Simulation summary

crystal; symmetry; case; functional; average surface energy [J/m^2]; tensile surface stress averaged over both faces and all in-plane directions [N/m]
Mn1 Pd1 Si1; P-62m; (20-21)-oriented surface, terminated by MnSi over MnPd2Si and, on the other side, terminated by Pd over MnSi; DFT (r2SCAN); 1.51; 1.7
Au4 Ir1 Zn5; P4/mmm; (100)-oriented surface, terminated by 5 Zn over IrAu4 and, on the other side, terminated by IrAu4 over 5 Zn; DFT (r2SCAN); 1.44; 1.5